Computed values

## amorphous SiO2 with 4.1×10¹⁴ OH/cm², reaction BuCCH → C6H10(HO)* (in which the surface's Si-O bond parts, with what it took from the surface in brackets; BuCCH = 1-hexyne), surface cell area 1.45 nm², p = 10 Pa
transition-state theory on rev-vdW-DF2//r2SCAN+rVV10 results
remark: this method missed its lab check on sticking probabilities; one patch of a glass that a learned potential made; the slab has a lower form; with estimated vibrations
lg(k/s⁻¹) for the reaction starting from the adsorbed state, 250 °C: -9.3

## amorphous Si3N4 with 4.3 NH2 and 4.3 NH per nm², reaction N-H* + MoO2Cl2 → N-MoO2Cl* + HCl at a full inhibitor layer of butyltrihydroxysilane (bound by Si(nBu)(OH)3 + NH2* → SiC4H11O3* + NH3; 3.4 per nm²), 1.16 nm² cell, gas at 10 Pa
transition-state theory on rev-vdW-DF2//r2SCAN+rVV10 results
remark: not checked against measurements; an unconfirmed saddle; its edge-sharing tetrahedra may be unusually reactive; one patch of a glass that a learned potential made; the slab has a lower form; with estimated vibrations
lg(k/s⁻¹) for the reaction starting from the adsorbed state, 400 °C: -3.4

## amorphous HfO2 with 6.7×10¹⁴ OH/cm², reaction HfCp(OMe)3 → Hf(C5H5)(OMe)2* + OMe* (HfCp(OMe)3 = (cyclopentadienyl)trimethoxohafnium), surface cell area 1.19 nm², p = 10 Pa
transition-state theory on ωB97M-V//r2SCAN+rVV10 results
remark: r2SCAN+rVV10 missed its lab check on sticking probabilities; a lower path may exist; one patch of a glass that a learned potential made; with estimated vibrations
lg(k/s⁻¹) for the reaction starting from the adsorbed state, 250 °C: 0.8